When orthorhombic KO4Cl is calculated with DFT (PBEsol), the lattice constant a is 8.831 Å, the lattice constant b is 5.653 Å, the lattice constant c is 7.265 Å, the density is 2.538 g/cm³, the mean distance to the nearest neighbour is 1.689 Å and the shortest distance between two atoms is 1.453 Å. As measured, it has a = 8.82 Å (oP24, on the paper's own axes) and a density of 2.524 g/cm³ (284 K).
When ordered Zr0.5Ti0.5N [No. 187] is calculated with DFT (PBEsol), the lattice constant a is 3.046 Å and the lattice constant c is 5.252 Å.
When ordered Sn0.5Ge0.5F2 [No. 4] is calculated with rVV10, the lattice constant a is 5.335 Å, the lattice constant b is 4.605 Å, the lattice constant c is 8.041 Å, the density is 4.495 g/cm³, the mean distance to the nearest neighbour is 2.031 Å and the β of the conventional cell is 90.23 °.
We ran DFT (r2SCAN) on S substituting for P (site 4 of 4) in GaAl5P4Sb2 [P1] (1 in 8) and found that its lattice constant a is 4.040 Å, its lattice constant b is 6.577 Å, its lattice constant c is 10.70 Å, its mean distance from the doped site to its 4 nearest neighbours is 2.490 Å and its change in volume per atom is 0.369 %.
When γ-In2S3 [No. 164] is calculated with PBE+D3(BJ), the lattice constant a is 3.806 Å, the lattice constant c is 8.942 Å, the density is 4.824 g/cm³, the mean distance to the nearest neighbour is 2.580 Å and the mean spacing of the layers is 8.942 Å. In experiments on it, a = 3.8, c = 9.04 Å (γ, high-temperature modification) and the density is 4.8 g/cm³ (γ, layered, stabilised with Sb).
When AlBN2 [No. 8] is calculated with DFT (PBE), the lattice constant a is 11.40 Å, the lattice constant b is 2.676 Å and the lattice constant c is 4.902 Å.
When MoRu [No. 187] is calculated with DFT (PBEsol), the lattice constant a is 2.740 Å, the lattice constant c is 4.403 Å, the density is 11.43 g/cm³, the mean distance to the nearest neighbour is 2.711 Å and the shortest distance between two atoms is 2.711 Å.
When a Ga dopant on a Si site in ordered MgGe0.5Si0.5N2 [No. 4] (1 in every 4 substituted) is calculated with DFT (PBEsol), the lattice constant a is 5.439 Å, the lattice constant b is 5.108 Å, the lattice constant c is 6.571 Å, the mean distance from the doped site to its 4 nearest neighbours is 1.922 Å and the change in volume per atom is 1.948 %.
We ran PBE+D3(BJ) on a Te dopant on a Se site in ordered InSe0.5S0.5 [No. 160] (1 in every 7 substituted) and found that its lattice constant a is 3.980 Å, its lattice constant c is 24.68 Å, its mean distance from the doped site to its 3 nearest neighbours is 2.805 Å and its change in volume per atom is 1.652 %.
When I substituting for Te (next to 6 Ge) in Sc2Ge2Te5 [P-3m1] (1 in 20) is calculated with rev-vdW-DF2, the lattice constant a is 4.173 Å, the mean distance from the doped site to its 6 nearest neighbours is 3.109 Å and the change in volume per atom is 0.676 %.
When ordered Cd0.6Hg0.4S0.6Se0.4 [No. 160] is calculated with DFT (r2SCAN), the lattice constant a is 4.242 Å, the lattice constant c is 51.97 Å, the density is 6.105 g/cm³, the mean distance to the nearest neighbour is 2.574 Å and the shortest distance between two atoms is 2.542 Å.
We ran DFT (PBEsol) on a (010)-oriented film of PtNiSi2 (roughly 12 angstroms thick, using the ordered phase's crystallographic axes) and found that its lattice constant a is 3.449 Å, its lattice constant b is 5.345 Å, its mean distance to the nearest neighbour is 2.312 Å and its height between the outermost atoms is 10.25 Å.
When substitutional Ni in Au (1 in every 27 substituted) is calculated with DFT (PBE), the lattice constant a is 4.136 Å, the mean distance from the doped site to its 12 nearest neighbours is 2.875 Å and the change in volume per atom is -1.409 %.
When a B dopant on a N site in Ti4CN [No. 119] (1 in every 5 substituted) is calculated with DFT (PBEsol), the lattice constant a is 4.186 Å, the lattice constant c is 8.798 Å, the mean distance from the doped site to its 6 nearest neighbours is 2.149 Å and the change in volume per atom is 1.286 %.
We ran PBE+D3(BJ) on BiSb3Se2Te4 [No. 6] and found that its lattice constant a is 7.312 Å, its lattice constant b is 4.217 Å, its lattice constant c is 10.06 Å, its density is 6.856 g/cm³, its mean distance to the nearest neighbour is 2.942 Å and its β of the conventional cell is 104.0 °.
When a vanadium dopant on a Ta site in TaWS4 [No. 187] ((0001)-oriented, in-plane biaxial strain of +1%, 1 of 4 sites doped) is calculated with PBE+D3(BJ), the lattice constant a is 3.260 Å, the lattice constant c is 11.95 Å, the mean distance from the doped site to its 6 nearest neighbours is 2.397 Å and the change in volume per atom is -0.486 %.